First-principles data

| formula | space group | method | result |
|---|---|---|---|
| CsSnI2Cl | Pnma, #62 | r2SCAN+rVV10 | mean effective mass m* of the heavier charge carrier 0.21 m_e |
| RbLiHfSe3 | Cmcm, #63 | r2SCAN+rVV10 | mean effective mass m* of the heavier charge carrier 0.54 m_e |
| In3Te4Cl | Cm, #8 | r2SCAN+rVV10 | mean effective mass m* of the heavier charge carrier 0.80 m_e |
| KCaI3 | R3c, #161 | r2SCAN+rVV10 | mean effective mass m* of the heavier charge carrier 1.56 m_e; heavier-to-lighter carrier mean effective mass ratio 1.25 |
| beta-Li2TiO3 | C2/c, #15 | r2SCAN+rVV10 | mean effective mass m* of the heavier charge carrier 2.16 m_e; heavier-to-lighter carrier mean effective mass ratio 1.14 |
| thortveitite-type Ca2As2O7 | C2/m, #12 | r²SCAN | mean effective mass m* of the heavier charge carrier 3.35 m_e; heavier-to-lighter carrier mean effective mass ratio 6.26 |
| MgZn2N2 | P-3m1, #164 | r²SCAN | mean effective mass m* of the heavier charge carrier 1.10 m_e |
| Na2SrSbH | P42/mmc, #131 | r2SCAN+rVV10 | mean effective mass m* of the heavier charge carrier 0.41 m_e; electron vs. hole anisotropy contrast 2.4 |